1. amorphous InGaZnO4 (cooled at 3 K/ps), O vacancy holding one H (charge 0; as H on metal; the missing O was bonded to 2 In, 1 Ga and 1 Zn; nearest metals In at 1.6 Å, Ga at 2.3 Å, Zn at 2.3 Å, In at 2.4 Å and Ga at 3.4 Å): HSE06 on r2SCAN geometries (remark: not checked against measurements; a learned potential made the glass; it may ionize in a larger cell; this form is never the stable one in HSE06) standard deviation of the complete electron paramagnetic resonance line shape from hyperfine coupling to indium, gallium and hydrogen nuclei 765.1 mT, square root of the second central moment of the full EPR spectrum due to In, Ga and H hyperfine interactions without the nucleus contributing most 11.4 mT, unpaired-spin participation ratio relative to the cell size (about 170 atoms) 0.020